First-principles data

When a W_Al center in ordered In0.25Al0.75As in P-43m (an ordered alloy, in the growth that favours it most, with chemical potentials relative to the elements of 0 eV for W and -1.09 eV for Al) is calculated with r2SCAN with HSE06 band edges (remark: the defect may not keep this charge in a larger cell; not checked against measurements), the formation energy at the VBM for charge state +3 is 2.01 eV. When the recoil ejection of AlCl from the surface of α-Al2O3(0001), clean to start with, with oxygen replaced by 2 chlorine atoms at 5.1 per nm² (kick along the outward normal to the group fragment of 1 Al and 1 Cl as a whole with ligands that it shared with its neighbours, which has 2 Al-O, 2 Al-Cl and 1 Cl-Al bonds to the surface and whose Al lies 4.32 Å below the highest atom, 1.37 nm² cell at 0 K, one trajectory after a recoil of 9.972 eV) is calculated with r2SCAN molecular dynamics (remark: may be off, as the trajectory didn't conserve energy well), the AlCl3 desorption angle, measured from the normal as it comes clear is 23 deg, the lateral center-of-mass kinetic energy of AlCl3 upon detachment from the surface is 0.15 eV, the ro-vibrational KE of AlCl3 upon detachment from the surface is 0.88 eV, the slab kinetic energy as AlCl3 clears the surface is 2.80 eV and the max atomic displacement (slab atoms, at the time of AlCl3 escape) is 2.28 Å. When the gas-phase ligand exchange ReF6 + SiH2Cl2 → ReHF5 + SiHCl2F is calculated with transition-state theory with Eckart tunneling on PBE0-D3(BJ)//ωB97X-D3(BJ) (remark: not checked against measurements; strong spin-orbit coupling is left out), the decadic logarithm of the reaction rate constant in cm³ per molecule per second at 100 °C in the high-pressure limit is -25.6, the decadic logarithm of the reaction rate constant in cm³ per molecule per second at 200 °C in the high-pressure limit is -23.3, the decadic logarithm of the reaction rate constant in cm³ per molecule per second at 300 °C in the high-pressure limit is -21.8 and the decadic logarithm of the reaction rate constant in cm³ per molecule per second at 400 °C in the high-pressure limit is -20.7. When the etch reaction ZnCl2(s) + 2 Htfac(g) → Zn(tfac)2(g) + 2 HCl(g) (tfac = trifluoroacetylacetonate) of bulk solid phase of ZnCl2 in Pna21 is calculated with rev-vdW-DF2//r2SCAN+rVV10 (remark: only r2SCAN+rVV10 has a lab check's verdict), the total reaction energy per atom removed is 1.67 eV. When Ca on Ga's site next to interstitial Li in β-Ga2O3 in C2/m (charge 0, on the Ga site with 6 O at 1.94 to 2.07 Å, atom: Ca with 6 O at 2.16 to 2.33 Å, part of the defect) is calculated with PBEsol ΔSCF on r2SCAN geometries (remark: such values missed their lab check, which had only other elements), the Ca 2p core-level binding energy shift relative to substitutional Ca on the Ga site in charge state -1 is 0.46 eV. We ran r2SCAN+rVV10 on a lone Pt atom adsorbed on W(110) with both in-plane lattice constants expanded by 1.5% (remark: this method missed its lab check on metal adatoms) and found that its adatom adsorption energy E_ads (gas-phase atom as zero, negative if bound) is -6.976 eV. When an O atom (bonded to 3 In and 1 Zn; 3.07 Å from the defect) at interstitial H (charge -1; as H on metal; nearest metals Zn at 1.7 Å, Ga at 1.7 Å, Zn at 2.6 Å, Ga at 3.2 Å and In at 3.3 Å) in amorphous oxide with a metal composition of In:Ga:Zn = 1:1:2 is calculated with HSE06 on r2SCAN geometries (remark: such values missed their lab check; a learned potential made the glass; usually not the lowest form at this charge; includes a lasting rearrangement of the glass), the oxygen-17 quadrupolar coupling C_Q is -2.25 MHz. When SiI3CH3* → SiI2CH3* + I* on the Mo/Si-terminated (110) surface of tetragonal MoSi2 is calculated with RPBE//rev-vdW-DF2 (remark: the saddle has no imaginary mode on a rigid slab; the barrier may be too low, as DFT didn't follow the whole path; an earlier saddle may be higher), the forward activation barrier from the adsorbed reactant is 0.30 eV and the transition-state energy relative to the gas-phase reactant is -0.89 eV. When Pca2₁ Hf0.5Zr0.5O2 with La on 12.5% and W on 6.25% of the cation sites (stress-free, one quasi-random Hf13Zr13La4W2O64 cell, uniform polarization reversal with oxygen crossing the cation planes, through Pbcm) is calculated with r²SCAN (remark: not checked against measurements), the polarization switching barrier is 167.0 meV per formula unit, the relative energy of the reversed state (initial state = 0, dopants not redistributed) is -2.1 meV per formula unit and the P_s along c (ΔP/2) is 77.0 μC/cm². We ran HSE06 on r2SCAN geometries on an O atom (bonded to 1 In and 2 Ga; 3.78 Å from the defect) at interstitial H (charge +1; as a hydroxyl; nearest metals Zn at 2.5 Å, Zn at 2.5 Å, In at 2.6 Å, In at 2.7 Å and In at 2.8 Å) in amorphous In-Ga-Zn oxide (In:Ga:Zn = 1:3:2) (remark: such values missed their lab check; a learned potential made the glass; the sign means little, as η is near 1) and found that its oxygen-17 quadrupolar coupling C_Q is 3.31 MHz. When the reaction 3 [AlH(CH3)2]2(g) + 1/2 [ScI3]2(g) → Al3Sc(s) + 3 AlI(g) + 3 H2(g) + 12 CH3(g) is calculated with CCSD(T) with measured sublimation enthalpies and rev-vdW-DF2's formation energy of the solid, the Δ_rH(298 K) is 27.01 eV. When an H atom (neighbours In at 1.87 Å (which has 4 O), In at 1.87 Å (5 O); nearest O at 2.61 and 2.71 Å) at an O vacancy holding two H (charge 0; as two H on metals; the missing O was bonded to 2 In and 1 Ga; nearest metals In at 1.8 Å, In at 2.1 Å, Ga at 2.9 Å, In at 3.2 Å and In at 3.5 Å) in amorphous In-Ga-Zn oxide (In:Ga:Zn = 10:1:1) is calculated with LAK on r2SCAN geometries (remark: such values missed their lab check, which had only other elements; a learned potential made the glass), the electric quadrupole coupling constant C_Q of the ²H nucleus is 0.075 MHz and the EFG tensor asymmetry is 0.08. When gaseous GeMeBr3 (name: tribromo(methyl)germane) is calculated with G0W0@ωB97X-D3(BJ)//ωB97X-D3(BJ) (remark: not checked against measurements), the IE of occupied level 7, numbered from the top with degenerate levels merged is 23.5 eV, the IE of occupied level 8, numbered from the top with degenerate levels merged is 24.2 eV and the IE of occupied level 9, numbered from the top with degenerate levels merged is 25.2 eV. When one Ne atom in amorphous GeSe2 (at one cell's bottleneck, in a ring of 10 Ge and 10 Se atoms, centred 2.53 Å from the nearest atom of the undisturbed glass, closest contact Ne to Se 2.77 Å, at the transition state) is calculated with r2SCAN+rVV10 (remark: a learned potential made the glass; the top is approximate, as no saddle converged), the highest harmonic vibrational wavenumber of the guest in the rigid glass is 190 cm⁻¹ and the rigid-host harmonic frequency ω of guest mode 2 (in descending order of frequency) is 140 cm⁻¹. When the band of the Si-Cl stretch of Cl bonded to Si (one mode per cell) at the reacting site before the step Cl* + H* → HCl(g) (with both atoms from the first of two neighbouring top atoms that aren't dimerised (SiH-Cl and SiH-H); each site atom also has an outer H) on H/Si(001)-(2×1) (fully covered apart from the reacting sites) (2.4 nm² cell) is calculated with r2SCAN+rVV10 (remark: not checked against measurements), the I_IR per cell (E ⊥ surface) is 25 km/mol. We ran r²SCAN on an N dangling bond (backed by three Ga) with S in place of the N near the interface of SiO2 on the polar faces of GaN (1.1 Å into the GaN from interface 2, the N face, (000-1), of GaN against SiO2) (remark: one site in one model; not checked against measurements) and found that its passivation reaction energy (negative if exothermic) exchanging atoms with orthorhombic S8 and N2 molecules (Fermi level at mid-gap of GaN) is -0.77 eV. We ran r²SCAN on a nearest-neighbor Zr_La–Hf_La pair in A-type La2O3 (charge +2, on the O site with 4 La at 2.37 to 2.45 Å, atom: Hf with 6 O at 2.11 to 2.16 Å, part of the defect) and found that its QTAIM atomic charge of Hf in the ground state is 2.60 e. When Ga on Mo's site in MoP in P-6m2 is calculated with PBEsol on r2SCAN geometries (remark: not checked against measurements), the solution energy of Ga relative to bulk Ga and bulk Mo is 3.53 eV. When Pca2₁ Hf0.5Zr0.5O2 with Y on 12.5% and Mo on 6.25% of the cation sites (stress-free, one quasi-random Hf13Zr13Y4Mo2O64 cell, uniform polarization reversal with oxygen crossing the cation planes, through Pbcm) is calculated with LDA (remark: not checked against measurements), the polarization switching barrier is 163.0 meV per formula unit, the relative energy of the reversed state (initial state = 0, dopants not redistributed) is 3.5 meV per formula unit and the P_s along c (ΔP/2) is 70.2 μC/cm². We ran HSE on a N_O center in rock-salt MgO (net spin 1 μB at charge 0 and 0 μB at charge -1) (remark: the carrier changes its orbital on the way; from an extrapolated curve; such barriers missed their lab check, and real ones can be far lower) and found that its classical hole capture barrier at charge -1 from the configuration coordinate diagram is 0.28 eV. When Pbcn Hf0.5Zr0.5O2 (clamped to the polar phase's (101) plane at +2% biaxial strain, in its own lowest orientation, one quasi-random Hf16Zr16O64 cell) is calculated with r2SCAN+rVV10, the CN_eff(Hf) is 5.8, the average bond length l_av of Hf is 2.076 Å, the CN_eff(Zr) is 5.7, the average bond length l_av of Zr is 2.091 Å, the CN_eff(O) is 2.9 and the average bond length l_av of O is 2.083 Å. We ran PBEsol on r2SCAN geometries on the recoil ejection of H from the surface of AlN(10-10) terminated by one OH per surface Al atom and one H per surface N atom (kick along the outward normal to the H atom, which has 1 H-O bond to the surface and is outermost, 0.93 nm² cell at 0 K) (remark: not checked against measurements) and found that its neutral H removal energy at frozen geometry is 5.81 eV. We ran HSE on a Si dangling bond (backed by two Si and one Ge, a centre of the Pb family) with added Br near the interface of SiO2 on Si0.75Ge0.25(001) strained to Si (0.9 Å into the Si0.75Ge0.25 from interface 1) (remark: one site in one model; shallow levels aren't counted; a lower structure may be missing) and found that its stable charge state across the Si0.75Ge0.25 band gap is 0.00 e. When the reaction CH3* → CH2* + H* (decomposition of an adsorbed fragment; the group's H moves to a surface Al atom that is two bonds from its site, and its C atom bonds to a surface As atom that is bonded to its site) at two bonded surface atoms (Al-CH3 and As-H) on AlAs(110), otherwise clean (1.36 nm² cell) is calculated with RPBE//r2SCAN+rVV10 (remark: not checked against measurements), the reaction energy ΔE is 1.34 eV.